Calculated properties

With DFT-PBEsol, we obtain for the band of the bend of OH bonded to Ga and Ti (the lower in wavenumber of 2 such; one mode per cell) at the reacting site after the step O-H* + TiCl4 → O-TiCl3* + HCl on amorphous InGaZnO₄ surface with 6.9 OH groups per nm² (1.2 nm² surface cell) (remark: not checked against measurements; one small patch, and a learned potential made the glass; the product may have lower forms) an IR intensity per cell with the field normal to the surface of 12 km/mol.
With rev-vdW-DF2, we obtain for the band of the bend of OH bonded to Zn (one mode per cell) at the reacting site before the step Zn-O-H* + Hf(NMe2)4 → Zn-O-Hf(NMe2)3* + HNMe2 (earlier: ZnMe2 binds at O-H and loses Me as CH4, then H2O replaces the grafted group's Me with OH, releasing CH4) on α-cristobalite SiO2(101) with 4.9 single silanols per nm² (1.6 nm² cell) (remark: not checked against measurements) an IR intensity per cell with the field normal to the surface of 21 km/mol.
Calculations on the band of the C-H stretch of CH bonded to two C and Ru (5 modes per cell) at the reacting site after the step O-H* + RuCp2 → O-Ru(C5H5)* + CpH on hydroxylated (-111) surface of monoclinic HfO₂ with 2.3 terminal OH/nm² and 2.3 bridging OH/nm² (1.3 nm² surface cell) with DFT-PBEsol (remark: not checked against measurements; the product may have lower forms; rough, from few k-points) yield an in-plane IR intensity per cell (x + y) of 85 km/mol.
With r²SCAN+rVV10, we obtain for the band of the C-C stretch of CH2 bonded to C and Si (mixed with the rock of CH3 bonded to C; C-C stretch of CH3 bonded to C; one mode per cell) at the reacting site after the step Si-H* + Si(nPr)(OMe)3 → Si-Si(nPr)(OMe)2* + MeOH on Si(100)-(2×1), with one H on each dimer atom (1.2 nm² cell) (remark: not checked against measurements; the product may have lower forms) an IR intensity per cell with the field normal to the surface of 1.4 km/mol.
With DFT-PBEsol, we obtain for the band of the bend of CH bonded to two C and Ru (mixed with the C-C stretch of CH bonded to two C and Ru; the highest in wavenumber of 7 such; 3 modes per cell) at the reacting site after the step RuCp2 → C10H9Ru* + H* (RuCp2 dissociates at a C-H bond of a ring) on Ir(111), with a quarter layer of O in fcc hollows (2×2) (1.0 nm² surface cell) (remark: not checked against measurements; the product may have lower forms) an IR intensity per cell with the field normal to the surface of 3.8 km/mol.
With r²SCAN+rVV10, we obtain for the band of the rock of CH3 bonded to Ru (the lower in wavenumber of 2 such; one mode per cell) at the reacting site after the step InMe3 → InMe2* + Me* on Ru(0001) surface with a (2×2) overlayer of O in hcp hollows at 0.25 ML coverage (1.0 nm² surface cell) (remark: not checked against measurements; the product may have lower forms) an IR intensity per cell with the field normal to the surface of 1.4 km/mol.
With r²SCAN+rVV10, we obtain for the band of the antisymmetric Si-C stretch of CH3 bonded to Mo and Si (one mode per cell) at the reacting site after the step SiHMe3 → SiMe3* + H* on clean (110) surface of molybdenum (1.1 nm² surface cell) (remark: not checked against measurements; the product may have lower forms) an IR intensity per cell with the field normal to the surface of 0.0 km/mol.
With DFT-PBEsol, we obtain for the band of the antisymmetric Hf-Cl stretch of Cl bonded to Hf (mixed with the Hf-N stretch of NH2 bonded to Hf and Si; one mode per cell) at the reacting site after the step N-H* + HfCl4 → N-HfCl3* + HCl on amorphous Si3N4 with 4.3 NH2 and 4.3 NH per nm² (1.2 nm² cell) (remark: not checked against measurements; one small patch, and a learned potential made the glass; the product may have lower forms; less sure, as it couples to atoms that were held) an IR intensity per cell with the field normal to the surface of 13 km/mol.
Calculations on the band of the antisymmetric N-C stretch of CH3 bonded to N (the higher in wavenumber of 2 such; one mode per cell) at the reacting site after the step SiMe2(NMe2)2 → SiMe2(NMe2)* + NMe2* on bare (0001) surface of α-Al₂O₃ (1.4 nm² surface cell) with rev-vdW-DF2 (remark: not checked against measurements; other bonds also changed, which the equation doesn't show; the product may have lower forms) yield an IR intensity per cell with the field normal to the surface of 0.0 km/mol.
With DFT-PBEsol, we obtain for the band of the Mo-O stretch of O bonded to Mo (one mode per cell) at the reacting site after the step MoO2Cl2 → MoO2Cl* + Cl* on clean Ge(100)-p(2×2) with buckled dimers (1.3 nm² surface cell) (remark: not checked against measurements; the product may have lower forms; rough, from few k-points) an in-plane IR intensity per cell (x + y) of 370 km/mol.